Calculated properties

[PBE+D3(BJ)] VNb3S4Se4 [P3m1]: density of states within about 0.4 eV of the Fermi level = 0.650 states/eV per atom, spin polarisation near the Fermi level = -5.23 %, largest spin moment on one atom = 0.816 μB
[DFT-PBEsol] HfRuN [Pm]: density of states within about 0.4 eV of the Fermi level = 0.574 states/eV per atom
[DFT-PBEsol] Fe7CoMnNi5 [P4mm] (remark: doubtful): density of states within about 0.4 eV of the Fermi level = 1.021 states/eV per atom, spin polarisation near the Fermi level = -12.35 %, largest spin moment on one atom = 2.500 μB
[revPBE] TiTaNbN3 [C2]: density of states within about 0.4 eV of the Fermi level = 0.416 states/eV per atom